Task: estimate the DFT (PBEsol) result for lithium aluminum disulfide [No. 122].
Answer: elastic constant C13 42.83 GPa, elastic constant C33 61.34 GPa, elastic constant C44 32.94 GPa, ν_VRH 0.312, polycrystalline P-wave velocity 6.056 km s⁻¹ and S-wave velocity of the polycrystalline material 3.166 km s⁻¹

Q: What does PET-OMAD-S (machine-learned potential) give for Cu₄P₃Se₄ [No. 2]?
A: The shear modulus (VRH average) is 23.18 GPa, the aggregate Young's modulus Y (VRH) is 58.85 GPa, the ν_VRH is 0.269, the polycrystalline P-wave velocity is 3.761 km s⁻¹, the S-wave velocity of the polycrystalline material is 2.113 km s⁻¹ and the Debye temperature (elastic) is 261.1 K.

Task: estimate the r²SCAN+rVV10 result for WSn3Se8 [P3m1].
Answer: formation enthalpy -0.34 eV/atom

Task: estimate the HSE06 hybrid DFT result for LiIn₃As₂S₂ [No. 115].
Answer: theoretical bandgap energy 1.26 eV

Task: estimate the r²SCAN-L result for Fe₂CoPd₉ [No. 123].
Answer: density of states within about 0.4 eV of the Fermi energy 0.902 states/eV per atom, spin polarisation of the electronic states near the Fermi level -46.95 % and largest local spin magnetic moment μ_spin 3.280 μ_B

Task: estimate the vdW-DF2 result for Ba₂Ni₂Pd₂Sb₃ [No. 119] (on the lattice of Ba2Pt2Pd2Sb3).
Answer: density of states within about 0.2 eV of the Fermi energy 0.746 states/eV per atom

Task: estimate the r2SCAN meta-GGA result for BaSrAl₄O₄Se₄ [No. 21].
Answer: CBM effective mass 0.41 m_0

Task: estimate the PBEsol+SOC result for TaAl8 [I4/mmm] (on the lattice of CrAl8).
Answer: theoretical bandgap energy 0.00 eV

Task: estimate the rMS-RPBEl result for MgCdS₂ [No. 156] (on the lattice of MgZnS2).
Answer: hole effective mass (harmonic mean over directions) 0.581 m_0

Task: estimate the r2SCAN meta-GGA result for Na₅CoSeO₂ [No. 123].
Answer: volume per atom 19.0 Å3/atom

Task: estimate the r2SCAN meta-GGA result for Ni₇PtSn₈ [No. 164].
Answer: volume per atom 17.5 Å3/atom

Task: estimate the DFT (PBEsol) result for Zr₅TaRu₈Ga₂ [No. 10] (+2.4% biaxial strain in the (100) plane, other dimensions held).
Answer: density of states within about 0.4 eV of the Fermi energy 0.327 states/eV per atom, ΔE vs. the undeformed cell 25.81 meV atom⁻¹ and average in-plane stress (tensile positive) 10.24 GPa